First-principles data

r2SCAN + T-matrix and Boltzmann transport gives an aluminum-on-carbon substitution in 4H-silicon carbide (4H structure, defect on C_h with net charge +1 and 2 unpaired electrons, carrier scattering not included, 1e20 defects per cm³, mean over crystal directions) (remark: this method missed its lab check on dopants that give free carriers; the defect's scattering is probably a little low; leaves out scattering by the defect's spin or reorientation) a phonon thermal conductivity at 200 K of 261 W/mK, a phonon thermal conductivity at 400 K of 118 W/mK and a phonon thermal conductivity at 600 K of 81.6 W/mK.
HSE06 (partly with r2SCAN force constants) + T-matrix and Boltzmann transport gives oxygen in an interstitial position in C (carbon) [Fd$\bar{3}$m] (neutral, defect concentration 1 × 10²⁰ cm⁻³) (remark: the same calculation in r2SCAN missed its lab check; from a small supercell, whose images affect the defect strongly) a phonon thermal conductivity at 200 K of 2100 W/mK, a phonon thermal conductivity at 400 K of 820 W/mK and a phonon thermal conductivity at 600 K of 614 W/mK.
PBEsol (partly with r2SCAN force constants) + T-matrix and Boltzmann transport predicts that a germanium-on-indium substitution in ZB indium arsenide (charge +1, defect conc. 1E20 cm-3, w/o free-carrier scattering) (remark: the same calculation in r2SCAN missed its lab check on dopants that give free carriers; the defect's scattering is probably a little low; the host's gap nearly or wholly closes in this functional) has a phonon thermal conductivity at 200 K of 25.2 W/mK, a phonon thermal conductivity at 400 K of 11.8 W/mK and a phonon thermal conductivity at 600 K of 7.37 W/mK.
PBEsol (partly with r2SCAN force constants) + T-matrix and Boltzmann transport gives a calcium-on-zinc substitution in ZnInGaO$_{4}$ (indium gallium zinc oxide) [R3m] (ordered structural model, uncharged defects at 1 × 10²⁶ m⁻³, orientation-averaged) (remark: the same calculation in r2SCAN missed its lab check; the real, disordered material conducts heat much less well) a phonon thermal conductivity at 200 K of 35.0 W/mK, a phonon thermal conductivity at 400 K of 15.1 W/mK and a phonon thermal conductivity at 600 K of 9.56 W/mK.
r2SCAN + T-matrix and Boltzmann transport predicts that a zinc-on-germanium substitution in zinc-blende Ge$_{0.5}$Si$_{0.5}$ [F$\bar{4}$3m] (ordered cell, defect charge -2, defect density 1e20 cm⁻³, scattering by free carriers not included) (remark: this method missed its lab check on dopants that give free carriers; the real, disordered material conducts heat much less well) has a phonon thermal conductivity at 200 K of 128 W/mK, a phonon thermal conductivity at 400 K of 69.7 W/mK and a phonon thermal conductivity at 600 K of 48.5 W/mK.
r2SCAN + T-matrix and Boltzmann transport predicts that interstitial Mo in wurtzite AlN [P63mc] (neutral, 1e20 defects/cm³, averaged over directions) (remark: this method missed its lab check) has a phonon thermal conductivity at 200 K of 170 W/mK, a phonon thermal conductivity at 400 K of 98.1 W/mK and a phonon thermal conductivity at 600 K of 72.7 W/mK.
r2SCAN + T-matrix and Boltzmann transport predicts that C on N's site in BN [F-43m] (charge -1, no free-carrier scattering, 1e20 defects/cm³) (remark: this method missed its lab check on dopants that give free carriers; the defect's scattering is probably a little low) has a phonon thermal conductivity at 200 K of 1600 W/mK, a phonon thermal conductivity at 400 K of 589 W/mK and a phonon thermal conductivity at 600 K of 413 W/mK.
r2SCAN + T-matrix and Boltzmann transport gives magnesium in an interstitial position in zinc-blende boron arsenide (charge +2, defect conc. 1E20 cm-3, w/o free-carrier scattering) (remark: this method missed its lab check on dopants that give free carriers) a phonon thermal conductivity at 200 K of 247 W/mK, a phonon thermal conductivity at 400 K of 138 W/mK and a phonon thermal conductivity at 600 K of 106 W/mK.